Simulation summary

MgCoZn11 (space group P-1), neutral Zn vacancy (next to 2 Co and 8 Zn), 26-atom cell by HISS => density of states within about 0.4 eV of the Fermi energy 0.235 states/eV per atom
monoclinic WMoSSe3 (space group P2_1/m), ultrathin sheet, 2 layers by rev-vdW-DF2 => valence band maximum below the vacuum level 5.10 eV
Co8InGaAl6 (space group Fmmm) by DFT (PBEsol) => formation enthalpy -0.47 eV per atom
orthorhombic K7NbAs4 (potassium niobium arsenide) (space group Pmn2_1), Sr_K (3-fold site), 1 in 14 by r2SCAN+D3(BJ)-ATM => net μ_spin per cell 1 μ_B, largest local spin magnetic moment μ_spin 0.153 μ_B
monoclinic ordered Sn0.5Ge0.5Se (space group P2_1/m), ultrathin sheet, 1 layer by HISS => conduction band minimum below the vacuum level 3.23 eV
tetragonal intermetallic NbPd2 (space group I4/mmm), (110)-oriented surface, 7.1 Å film by r2SCAN meta-GGA => mean nearest-neighbour distance 2.679 Å, slab thickness between the outermost nuclei 4.659 Å, min. internuclear distance 2.673 Å
orthorhombic Na3Sr2CaSb2Bi (space group Amm2), neutral Sr_Ca, 36-atom cell, from the pure elements by DFT (PBEsol) => defect formation enthalpy ΔHf -0.17 eV
Sn2S3Te (space group P3m1), neutral S vacancy (site 4 of 6), 48-atom cell by rev-vdW-DF2 => density of states within about 0.4 eV of the Fermi energy 0.236 states/eV per atom
tetragonal MgHgPbSiP4 (space group I-4) by HSE06 hybrid DFT => formation enthalpy -0.16 eV per atom
MgCd2Cl6 (magnesium cadmium chloride), neutral v_Cl (next to 3 Cd) in a sheet, 27-atom cell by DFT (PBEsol) (remark: doubtful) => valence band maximum below the vacuum level 5.29 eV
tetragonal La2Pt3NiSi4 (lanthanum platinum nickel silicide) (space group P-4m2), neutral Pt_La, 30-atom cell by DFT (PBEsol) => density of states within about 0.4 eV of the Fermi energy 0.497 states/eV per atom
monoclinic CSi7 (space group C2/m), (100)-oriented surface, 3.7 Å film by HSE06 hybrid DFT => calculated bandgap energy 0.00 eV